Computed values

We ran r2SCAN meta-GGA on orthorhombic PdPtCu$_2$ (space group Cmmm) and found that its unscreened free-carrier plasma energy ħω_p is 6.29 eV, its smallest principal Drude plasma energy ħω_p is 5.81 eV, its quasi-static Q$_{LSPR}$ (−ε$_1$/ε$_2$) at 633 nm is 0.66, its solar absorptance α$_s$ (opaque) is 31 %, its T$_{lum}$ (film thickness 10 nm) is 29 % and its hyperbolic bandwidth is 0.00 eV.
We ran r2SCAN meta-GGA on cubic RbNa$_3$Pa$_4$O$_{12}$ (space group Im-3) and found that its conduction-band effective mass is 5.10 m_e.
We ran r2SCAN meta-GGA on monoclinic Ag$_2$In (space group C2/c) and found that its CIE 1976 lightness is 86, its CIE a* is 1, its CIELAB b* (+ yellow, − blue) is 0.00 and its chroma in the CIE L*a*b* colour space is 1.
When Ba2Ca3InAl5 (space group P-6m2) is calculated with r2SCAN meta-GGA, the real part of the dielectric constant at a wavelength of 633 nm is 0.55 and the Im(ε) at 633 nm is 16.
We ran r2SCAN meta-GGA on tetragonal La$_8$Sn$_5$Bi (space group I-4) and found that its Fermi-level density of states is 0.87 per eV per atom.
We ran r2SCAN+rVV10 on orthorhombic LaInPo$_2$ (space group Amm2) and found that its theoretical E$_g$ is 0.3 eV.
When orthorhombic YbOs$_2$Al$_{10}$ (space group Cmcm) is calculated with r2SCAN meta-GGA, the N(E$_F$) with SOC is 0.63 per eV per atom.
We ran r2SCAN+rVV10 on hydrohalite (NaCl·2H$_2$O) and found that its main component V$_{zz}$ of the EFG tensor at Na is -0.61 ×10²¹ V/m², its η$_Q$(Na) is 0.55, its absolute value of the nuclear quadrupole coupling constant of sodium is 1.52 MHz, its highest pure quadrupole resonance frequency of sodium is 0.800 MHz, its main component V$_{zz}$ of the EFG tensor at Cl is 1.61 ×10²¹ V/m² and its η$_Q$(Cl) is 0.45.
When orthorhombic Zr$_7$As$_2$P$_2$ (space group Imm2) is calculated with r2SCAN meta-GGA, the formation enthalpy is -1.2 eV/atom.
When Al2SiO (space group I-42d) is calculated with r2SCAN meta-GGA, the main component V$_{zz}$ of the EFG tensor at Al is -3.70 ×10²¹ V/m², the η$_Q$(Al) is 0.05, the absolute value of the nuclear quadrupole coupling constant of aluminum is 13.1 MHz, the highest pure quadrupole resonance frequency of aluminum is 3.94 MHz, the main component V$_{zz}$ of the EFG tensor at Si is -0.01 ×10²¹ V/m² and the main component V$_{zz}$ of the EFG tensor at O is 3.57 ×10²¹ V/m².
When tetragonal Ti$_4$IrAg (space group P4/mmm) is calculated with r2SCAN meta-GGA, the intensity reflection coefficient at 450 nm is 59 %, the intensity reflection coefficient at 550 nm is 59 %, the intensity reflection coefficient at 633 nm is 56 % and the intensity reflection coefficient at 650 nm is 58 %.
We ran r2SCAN meta-GGA on Na3OI (space group Pm-3m) and found that its Bader volume averaged over Na sites is 9.4 Å3, its Bader volume averaged over O sites is 22.7 Å3 and its Bader volume averaged over I sites is 50.9 Å3.
We ran r2SCAN+rVV10 on monoclinic C$_{12}$H$_8$N$_6$O$_2$S (space group C2/c) and found that its main component V$_{zz}$ of the EFG tensor at O is 11.2 ×10²¹ V/m², its η$_Q$(O) is 0.14, its absolute value of the nuclear quadrupole coupling constant of oxygen is 6.92 MHz, its highest pure quadrupole resonance frequency of oxygen is 2.07 MHz, its main component V$_{zz}$ of the EFG tensor at S is -7.73 ×10²¹ V/m² and its η$_Q$(S) is 0.57.
When rhombohedral Zn$_2$FeAl$_3$O$_8$ (space group R-3m) is calculated with r2SCAN+U, the maximum spin moment within an atomic sphere is 4.00 μ_B.
When orthorhombic HfZr$_2$Cu$_3$Al$_3$ (space group Amm2) is calculated with r2SCAN meta-GGA, the bare plasma frequency ω$_{pl}$ is 1.88 eV, the r.m.s. Fermi speed is 2.65 ×10⁵ m/s, the ρ$_{0λ}$ product is 39.2 ×10⁻¹⁶ Ω m², the min. plasma freq. is 1.85 eV, the largest principal plasma frequency is 1.94 eV and the resistivity scaling figure of merit ρλ for the best axis is 38.1 ×10⁻¹⁶ Ω m².
We ran r2SCAN meta-GGA on orthorhombic NbGa (space group Cmcm) and found that its Bader volume averaged over Nb sites is 16.2 Å3 and its Bader volume averaged over Ga sites is 16.7 Å3.
We ran r2SCAN+rVV10 on orthorhombic CsNa$_2$Bi (space group Pmmn) and found that its hole effective mass along the a axis is 0.32 m_e, its b-axis hole mass m$_h$,b is 2.0 m_e and its c-axis hole effective mass is 26 m_e.
When chalcopyrite BeGeAs$_2$ is calculated with r2SCAN shifted to the HSE06 gap, the theoretical absorption onset energy minus bandgap is 0.96 eV, the photon energy hν at the 10 per micron onset of direct absorption is 2.54 eV, the optical absorption coefficient for vertical transitions at a wavelength of 589 nm is 0.015 per μm and the photovoltaic efficiency limit of a 0.5 μm film from direct optical transitions is 8.6 %.
We ran r2SCAN shifted to the HSE06 gap on Ba4Cr2NbS9 (space group P321) and found that its n(0) is 2.54, its optical dielectric constant is 6.43, its n(589 nm) is 2.83, its birefringence in the long-wavelength limit is 0.306, its birefringence at a wavelength of 589 nm is 0.654 and its photon energy hν at the 1 per micron onset of direct absorption is 2.23 eV.
When monoclinic Al(NH$_3$)$_2$Br$_3$ (space group C2/m) is calculated with r2SCAN+rVV10 shifted to the HSE06 gap, the n(0) is 1.78, the optical dielectric constant is 3.16, the n(589 nm) is 1.81, the birefringence in the long-wavelength limit is 0.123, the birefringence at a wavelength of 589 nm is 0.134 and the Abbe's number is 38.
When GdAt3 (space group R-3) is calculated with r2SCAN+rVV10, the m$_h$* (ab plane) is 1.9 m_e and the c-axis hole effective mass is 0.47 m_e.
We ran r2SCAN meta-GGA on monoclinic Cr$_2$TiS$_4$ (space group Cm) and found that its theoretical E$_g$ is 0.1 eV.
When orthorhombic La$_2$U$_2$Se$_9$ (space group Pmma) is calculated with r2SCAN+rVV10, the Bader volume averaged over La sites is 21.4 Å3, the Bader volume averaged over U sites is 19.3 Å3 and the Bader volume averaged over Se sites is 26.6 Å3.
We ran r2SCAN meta-GGA on tetragonal Zr$_{12}$In$_3$Al (space group P4/mmm) and found that its shear modulus is 56.0 GPa, its modulus of elasticity in tension is 142 GPa, its Poisson coefficient is 0.27, its ρ is 6.94 g/cm³, its bulk modulus B is 100 GPa and its elastic anisotropy index Aᵁ is 0.74.